DFT results

* Na3Tl3NiBr8 (space group R-3m): r2SCAN+U+rVV10 shifted to the HSE06 gap n(0) 1.92, high-frequency dielectric constant ε∞ 3.68, optical constant n at 589 nm 1.98, long-wavelength birefringence 0.098, birefringence value (Δn) at λ = 589 nm 0.112, Abbe coefficient 21
* La2Pd5Cu5 (space group Pmmm): DFT-r2SCAN hyperbolic bandwidth 0.00 eV, average interband dielectric loss factor ε″ over the 800–2500 nm band 29
* Sc2MnPd (space group P4/mmm): DFT-r2SCAN bulk modulus 84 GPa
* Mg4Pt (space group Pbam): DFT-r2SCAN color coordinate L* 91, color coordinate a* -1, color parameter b* 6, chroma in the CIE L*a*b* colour space 6
* C10H9CdNO8 (space group P-1): r2SCAN+rVV10 shifted to the HSE06 gap RI at 589 nm (vibration direction 43° from a) 1.56, RI at 589 nm (vibration direction 49° from a) 1.84, RI at 589 nm (30° from the c axis) 1.85
* KPuO3Cl (space group P21/m): DFT-r2SCAN me*[010] 10 m_e
* Ag2AlF5 (space group Cmcm): DFT-r2SCAN Ag 4d orbital occupancy per atom 9.9, occupied Ag 4d band center relative to the valence band maximum -1.04 eV, Al 3p orbital occupancy per atom 0.5, occupied Al 3p band center relative to the valence band maximum -5.40 eV, F 2p orbital occupancy per atom 5.7, occupied F 2p band center relative to the valence band maximum -4.14 eV
* Ca2PtPuO6 (space group C2/m): r2SCAN+U Bader partial charge averaged over Ca sites 1.61 e, Bader partial charge averaged over Pt sites 0.92 e, Bader partial charge averaged over Pu sites 2.61 e, Bader partial charge averaged over O sites -1.12 e